Calculated properties

Formula & Case & Functional & Result \\
\hline
corundum (aluminium oxide) & $\mathrm{Co_{Al}}$ defect, charge -1, spin 3/2, about C3 symmetry, nucleus: Al with 6 O at 1.81 to 1.98 Å, 3.57 Å from the atom with the most spin, mean of 3 alike & DD-PBE0 on HSE06 geometries & quadrupole coupling constant C$_{Q}$(²⁷Al) -3.85 MHz; N↑ − N↓ in the atom's Voronoi cell 0.001 electrons \\
aluminium nitride & $\mathrm{Sc_{Al}}$-$\mathrm{Ca_{Al}}$ complex, charge +1, spin 1, about Cs symmetry, nucleus: Al with 4 N at 1.85 to 1.94 Å, 1.94 Å from the atom with the most spin, mean of 2 alike & DFT-HSE06 & quadrupole coupling constant C$_{Q}$(²⁷Al) 9.54 MHz; η 0.52; N↑ − N↓ in the atom's Voronoi cell -0.001 electrons; integrated s spin density inside the atomic PAW sphere -0.002 electrons; integrated p spin density inside the atomic PAW sphere -0.005 electrons; integrated d spin density inside the atomic PAW sphere 0.003 electrons \\